Calculated properties

Na3LiBr4 (space group Pm-3m) was studied in SCAN (remark: doubtful: it includes the strain energy of another functional's geometry), where its mixing energy relative to NaBr and LiBr in the Fm-3m structure equals 16.96 meV/atom.